First-principles data

formula; symmetry; system; functional; result
Mg3Al2N4; C2/c; -3% uniaxial strain along [001]; GGA-PBE; "energy relative to the unstrained cell 4.528 meV/atom; uniaxial stress, positive in tension -3.921 GPa"
SnGeS2Se2; -; sheet, +1% uniaxial strain along a shortest lattice vector; MACE-MPA-0 (machine-learned potential); "energy relative to the unstrained cell 0.644 meV/atom; uniaxial stress, positive in tension 0.525 N/m"
VRuNb2O8; Immm; -2% biaxial strain in the (001) plane; MACE-MPA-0 (machine-learned potential); "energy relative to the unstrained cell 14.52 meV/atom; mean in-plane stress, positive in tension -10.45 GPa"
Ta3SbO10; Pm; +1.5% uniaxial strain along [010]; PET-OMat-S+D3(BJ) (machine-learned potential); "energy relative to the unstrained cell 5.685 meV/atom; uniaxial stress, positive in tension 8.914 GPa"